DFT results

r²SCAN+rVV10 run on α-cristobalite SiO2 (101) with silanol number α_OH = 4.9 nm⁻² (single silanols), surface O atom (bonded to Si, and to Si of the adsorbate; 0.4 Å below the adsorbate-free surface's top heavy atom) beside the adsorbed product of the step O-Si(nPr)(OMe)2* + H2O → O-Si(nPr)(OH)(OMe)* + MeOH (earlier: Si(nPr)(OMe)3 binds at O-H and loses OMe as MeOH), surface concentration Γ = 0.61 nm⁻² (remark: the product may have lower forms) finished: O-Si bond distance = 1.61 Å, d(O–Si_ads) = 1.63 Å